DFT results

Crystal, Space group, Case, Method, Remark, Result, experiment
HfRu2Si2, I4/mmm, -, LDA, -, E_form -0.7 eV atom⁻¹, -
BaBiO2I, I4mm, -, PBEsol, -, calculated energy gap 2.0 eV, -
Na2SrGeI6, R3, -, DSH, -, calculated energy gap 4.6 eV, -
Sr2AuNi2, Immm, -, BEEF-vdW, -, mean density of states in a window of roughly ±0.2 eV centred on EF 0.503 states/eV per atom, -
HfSi4C5, Cm, -, PBEsol, -, frequency of the lowest Γ-point optical mode (negative values denote imaginary frequencies) 119.5 cm⁻¹, -
Sn2BiNbO6, R3, -, r2SCAN+rVV10, -, conduction-band effective mass 1.11 m0, -
FrPtF6, R-3m, "+2% equibiaxial strain in (0001), other strain components zero", SCAN, -, mean density of states in a window of roughly ±0.2 eV centred on EF 1.729 states/eV per atom, -
Rb4SeSO6, P3m1, -, PBEsol, -, static εr 9, -
ZrAuIn, P63mc, -, r2SCAN, -, volume 21 Å³ per atom, -
In3GaAs2Sb2, Cm, -, r2SCAN, -, mean interatomic distance between arsenic and its 4 nearest neighbouring atoms 2.648 Å, -
BeCd4SeTe4, Imm2, -, PBEsol, -, volume 30 Å³ per atom, -
CdZn3Hg2S5Se, Cm, -, HSE06, -, calculated energy gap 1.4 eV, -
Ga5Al2SbAs6, R3m, -, GFN1-xTB (tight binding), -, volume 24 Å³ per atom, -
ordered Ge0.25Si0.75, P-4m2, "biaxial ε∥ = +0.75%, (001) plane", PET-OMAD-S (machine-learned potential), -, "lattice thermal conductivity at 300 K, averaged over x, y and z 64.35 W/(m·K); κL (⊥ c, 300 K) 68.28 W/(m·K); κL along the c axis at 300 K 56.49 W/(m·K); mean κ_lat of the monoisotopic crystal at T = 300 K 70.80 W/(m·K)", "Ge0.25Si0.75 (alloy, amorphous): thermal conductivity 0.76 W/(m K) (film, differential 3-omega), thermal conductivity 0.76 W/(m K) (298 K, sputtered film, out-of-plane)"
K2CdSnS4, I-42m, pressure: 6 GPa, DSH, -, calculated minimum direct band gap 4.089 eV, -
KAg2PTe4, I-42m, -, PBEsol, -, E_form -0.1 eV atom⁻¹, -
InBiSb2O6, Pc, -, MGGAC, doubtful, directional harmonic mean hole mass ⟨1/mh*⟩⁻¹ 2.271 m0, -
NaPN2, I-42d, on the lattice of CuPN2, GAM, -, static εr 8, -
Cu2Ga2Te3Se, C2, -, PBEsol, doubtful: the gap is so narrow that the bands may be inverted, directional harmonic mean hole mass ⟨1/mh*⟩⁻¹ 0.110 m0, -
TaPd2, Cmcm, "biaxial ε∥ = +0.8%, (001) plane", HSE06, doubtful, frequency of the lowest Γ-point optical mode (negative values denote imaginary frequencies) 26.12 cm⁻¹, -
ordered Mg0.4Zn0.6S, R3m, "[1-100], [11-20] shear strain component = +3.38%", HSE06, -, calculated minimum direct band gap 3.428 eV; strain energy per atom 2.092 meV atom⁻¹; τ_shear 0.943 GPa, -
Ti3Si5C8, P3m1, -, r2SCAN, -, "frequency of the lowest Γ-point optical mode (negative values denote imaginary frequencies) 56.10 cm⁻¹; lattice thermal conductivity at 300 K, averaged over x, y and z 96.89 W/(m·K); κL (⊥ c, 300 K) 128.0 W/(m·K); mean κ_lat of the monoisotopic crystal at T = 300 K 107.4 W/(m·K)", -
CaAs2N4, Cc, -, r2SCAN+D4, -, mean clamped-ion dielectric constant 4.710; polarization-averaged long-wavelength refractive index 2.170, -
B2 LuZn, Pm-3m, -, LDA+SOC, -, calculated energy gap 0.0 eV, -
Rb2YScS4, P-3m1, -, r2SCAN+D3(BJ), -, conduction-band effective mass 0.76 m0, -
CuTlGeS4, I-4, constrained to the CuInGeS4 lattice, PBEsol, without LO-TO splitting, highest phonon wavenumber at q = 0 (without LO–TO splitting) 376 cm⁻¹, -
LaBiCu2O2Te2, P4mm, -, PBEsol, -, stiffness matrix element C11 143.2 GPa; stiffness matrix element C12 48.27 GPa; stiffness matrix element C13 53.79 GPa; stiffness matrix element C33 87.67 GPa; stiffness matrix element C44 -6.42 GPa, -
AgCuF6, R-3, -, r2SCAN+D4, -, magnetic moment 0.0 μB per atom, -
ordered ZnZr0.5Ti0.5, P4mm, -, HSE06, -, E_form -0.1 eV atom⁻¹, -
ordered Sn0.4Si0.6, Cm, -, vdW-DF-cx, -, calculated energy gap 0.0 eV, -
K4BrCl3, Imm2, -, r2SCAN, -, directional harmonic mean hole mass ⟨1/mh*⟩⁻¹ 2.159 m0; ω_max(Γ) of the simulation cell 159.5 cm⁻¹; formation energy referenced to the P63/mmc phases of KCl and KBr 3.983 meV atom⁻¹, -
Na2SnCl5F, Cm, -, PBEsol, -, mean clamped-ion dielectric constant 2.893; polarization-averaged long-wavelength refractive index 1.701, -